F dopant at the O site of amorphous Ga-Zn-O with cation ratio Ga:Zn = 5:1, at an O site originally bonded to Ga at 1.86 Å, Ga at 1.86 Å, Ga at 1.95 Å | HSE06 (remark: a learned potential made the glass; not checked against measurements; one site in one model; one of its charges may have a lower form) | (1+/1−) CTL below the CBM: 0.26 eV